First-principles data

## amorphous SiO2 with 4.1 OH per nm², Ge atom (in GeI2; bonded to 2 I, and to 2 O of the surface) of the adsorbed product of the step O-H* + O-GeI3* → (O)2GeI2* + HI (earlier: GeI4 binds at O-H and loses I as HI), coverage 0.69 per nm²
PBEsol ΔSCF on r2SCAN+rVV10 geometries results
remark: not checked against measurements; one small patch, and a learned potential made the glass; the surface is metastable, as it has a lower form; a 3p hole stands in for the 3d one; the product may have lower forms
core-level Ge 3d5/2 binding-energy shift (relative to Ge bonded to 4 I in gaseous GeI4): 0.18 eV